{"compound": "Zn diffusion along the coincidence interface of Cu(111) with Si-terminated 3C-SiC(111)", "system": "matched at 13:9 surface cells, rotated by 13.9°, SiC strained by -1.4% and -1.4%", "method": "RPBE", "remark": "the same calculation in r2SCAN missed its lab check; an idealized interface", "energy difference between substitutional Zn and the most stable state of Zn there [eV]": 0.00, "E(Zn_Cu + V_Cu pair) − E(most stable Zn state there) [eV]": 0.81}